DFT results

Compound; Space group; System; Functional; Solution energy of Si on the N site [eV]; N-site substitutional solution enthalpy of Si at solute saturation [eV]; Misfit volume of substitutional silicon on the nitrogen sublattice [Å3]
hafnium gallium nitride Hf4GaN2; Cmcm; single silicon impurity atom; r²SCAN; 0.76; 2.21; 16.6
δ′-NNb; P63/mmc; single silicon impurity atom; r²SCAN; 4.09; 4.97; 12.0
ζ-Mn2N; -; single silicon impurity atom; r²SCAN; 1.61; 2.94; 13.4
scandium hafnium nitride ScHf5N6; C2/m; single silicon impurity atom; r²SCAN; 2.57; 3.91; 13.9
ε-NTa; P-62m; single silicon impurity atom; GGA-PBEsol; 4.23; 5.02; 12.7
indium hafnium nitride InHf3N2; P63/mmc; single silicon impurity atom; r²SCAN; 1.40; 2.86; 15.9